Within DFT-HSE06, Ni3PtPd3Al [C2/c] (remark: doubtful: it includes the strain energy of another functional's geometry) is found to have an E_form of -0.43 eV atom⁻¹.
CaMgCo2Si2 [P-3m1] was studied in DFT-PBEsol, where its E_form equals -0.46 eV atom⁻¹.
Within DFT (LDA), Ba2SrWS6 [C2/m] (remark: doubtful: it includes the strain energy of another functional's geometry) is found to have an E_form of -1.50 eV atom⁻¹.
Within DFT-r2SCAN, Ga2AlN2Sb [Imm2] is found to have an E_form of -0.34 eV atom⁻¹.
Within revTPSS, Ba2Al3InO8 [P3] (remark: doubtful: it includes the strain energy of another functional's geometry) is found to have an E_form of -2.72 eV atom⁻¹.
Within MACE-MPA-0 (machine-learned potential), CaLaIn4 [F-43m] is found to have an E_form of -0.41 eV atom⁻¹.
Within MACE-MPA-0 (machine-learned potential), Hf4N2O5 [I4cm] is found to have an E_form of -3.10 eV atom⁻¹.
Within PET-OMat-S (machine-learned potential), TaMn2Ga [P4/mmm] is found to have an E_form of -0.22 eV atom⁻¹.
Within DFT-r2SCAN, CoCu [P-3m1] is found to have an E_form of 0.21 eV atom⁻¹.
Within DFT-PBEsol, Co3Ni3Cu [Cm] is found to have an E_form of 0.04 eV atom⁻¹.
Within PET-MAD-S 1.6 (machine-learned potential), orthorhombic BeSiN2 [Pna21] is found to have an E_form of -1.43 eV atom⁻¹.
Within PET-OMat-S (machine-learned potential), NbSi7C8 [P3m1] is found to have an E_form of -0.15 eV atom⁻¹.
Within rVV10, ZrMo2Se8 [P-3m1] is found to have an E_form of -0.27 eV atom⁻¹.
Mg3HfTi2Pd6 [Cmmm] was studied in MACE-MPA-0 (machine-learned potential), where its E_form equals -0.67 eV atom⁻¹.
Measurements on LiI (NaCl type, Fm-3m) find a formation enthalpy of -271.1 kJ/mol (298 K). LiI [P63/mmc] was studied in PBEsol+D3(BJ), where its E_form equals -1.57 eV atom⁻¹.
Within DFT-HSE06, Sn4C3O [R-3m] is found to have an E_form of 0.84 eV atom⁻¹.